compound & space group & functional & electronic DOS in a window of about ±0.2 eV centered on the Fermi energy [states/eV per atom] & mean Fermi speed [10⁵ m/s] & Drude plasma energy ħω_p averaged over directions [eV] & ⟨ρλ⟩ (orientational average) [10⁻¹⁶ Ω m²] \\
\hline
AgCuAl2 & Cm & DFT (PBEsol) & 0.331 & 9.456 & 8.143 & 8.443 \\